Crystal & Symmetry & Theory & Result \\
\hline
YBe₄Al & #216 & r2SCAN & theoretical density 3.24 g/cm^3; E_hull (compound itself excluded from the hull) 422 meV atom⁻¹; atomisation energy per atom 3.69 eV/atom; density of states at the Fermi level 0.26 per eV per atom \\
Mg₂InC & #8 & r2SCAN & theoretical density 3.77 g/cm^3; E_hull (compound itself excluded from the hull) 48 meV atom⁻¹; atomisation energy per atom 3.41 eV/atom; density of states at the Fermi level 0.28 per eV per atom \\
Ag₂IrWO₆ & #11 & r2SCAN & theoretical density 8.58 g/cm^3; E_hull (compound itself excluded from the hull) 113 meV atom⁻¹; atomisation energy per atom 4.95 eV/atom \\
CaGe₂As₂ & #166 & r2SCAN & theoretical density 4.94 g/cm^3; E_hull (compound itself excluded from the hull) 107 meV atom⁻¹; atomisation energy per atom 3.59 eV/atom; density of states at the Fermi level 0.03 per eV per atom \\
SbSe2 & C2/m & r2SCAN+rVV10 & theoretical density 5.79 g/cm^3; atomisation energy per atom 2.96 eV/atom \\
VPt₂Al₃ & #164 & r2SCAN & theoretical density 9.36 g/cm^3; E_hull (compound itself excluded from the hull) 23 meV atom⁻¹; atomisation energy per atom 5.38 eV/atom; density of states at the Fermi level 0.32 per eV per atom \\
CoGaSn₂Sb₃ & #47 & r2SCAN+rVV10 & theoretical density 7.38 g/cm^3; E_hull (compound itself excluded from the hull) 179 meV atom⁻¹; atomisation energy per atom 3.28 eV/atom; density of states at the Fermi level 0.41 per eV per atom \\
NaCr₂W₂OF₁₁ & #5 & r2SCAN+U & theoretical density 5.15 g/cm^3; E_hull (compound itself excluded from the hull) 113 meV atom⁻¹ \\
MgTeO₃ (magnesium tellurite) & #148 & r2SCAN & theoretical density 4.29 g/cm^3; E_hull (compound itself excluded from the hull) 14 meV atom⁻¹; atomisation energy per atom 4.40 eV/atom \\
BiGeTe3 & R3m & r2SCAN+rVV10 & theoretical density 7.16 g/cm^3; E_hull (compound itself excluded from the hull) 93 meV atom⁻¹; atomisation energy per atom 2.92 eV/atom; density of states at the Fermi level 0.61 per eV per atom \\
Al₂WN₄ & #7 & r2SCAN & theoretical density 5.36 g/cm^3; E_hull (compound itself excluded from the hull) 155 meV atom⁻¹; atomisation energy per atom 5.88 eV/atom \\
ZnZrTe3 & Pm & r2SCAN+rVV10 & theoretical density 6.06 g/cm^3; E_hull (compound itself excluded from the hull) 24 meV atom⁻¹; atomisation energy per atom 3.86 eV/atom; density of states at the Fermi level 0.09 per eV per atom \\